First-principles data

[DD-PBE0 on HSE06 geometries] monoclinic ZrO2 in P21/c, Ge on Zr's site next to Ge on Zr's site, charge +1, spin 1/2, about Ci symmetry, nucleus: Zr with 7 O at 2.04 to 2.29 Å, 4.81 Å from the atom with the most spin, mean of 2 alike (remark: the isotropic part lacks core polarization): b(⁹¹Zr) (axial hf coupling, A∥ = a + 2b) = -0.02 MHz
[r²SCAN on HSE06 geometries] ZrHfO4 in No. 7, yttrium at the hafnium position next to fluorine at the oxygen position, polar orthorhombic phase, Hf and Zr in alternate (001) planes, charge +1, spin 1/2, on the O site with 2 Hf and 1 Zr at a mean 2.11 Å, about C1 symmetry, nucleus: Zr with 7 O at 2.05 to 2.24 Å, 2.17 Å from the atom with the most spin (remark: a lower, rearranged state exists; the isotropic part lacks core polarization; in a test radical the isotropic part was over 25% off the all-electron value): b(⁹¹Zr) (axial hf coupling, A∥ = a + 2b) = -0.49 MHz